Simulation summary

a-SiO₂ (4.1 OH/nm²), band of the Mo-O stretch of O bonded to Mo (one mode per cell) at the reacting site after the step O-H* + O-MoOCl3* → (O)2MoOCl2* + HCl (earlier: MoOCl4 binds at O-H and loses Cl as HCl), 1.5 nm² surface cell by r2SCAN+rVV10 (remark: not checked against measurements; one small patch, and a learned potential made the glass; the product may have lower forms) → infrared intensity I⊥ (per cell, field perpendicular to the surface plane) 39 km/mol
H-terminated Si(100)-(2×1) (one H per dimer atom), band of the skeletal bend at CH bonded to two C (mixed with the C-C stretch of CH bonded to two C; 2 modes per cell) at the reacting site after the step Si-H* + SiPh(OMe)3 → Si-SiPh(OMe)2* + MeOH, 1.2 nm² surface cell by PBEsol (remark: not checked against measurements; the product may have lower forms; rough, from few k-points) → total in-plane IR intensity per cell (both components added) 4.2 km/mol